r2SCAN meta-GGA gives the (101) surface of HfNb2N (P4/nmm) (9.3 Å film) a surface formation energy of 2.43 J m⁻².

r2SCAN meta-GGA gives the (11-20) surface of double perovskite La2FeCoO6 (R-3, No. 148) (film thickness 8.2 Å) an electron affinity χ of 4.34 eV.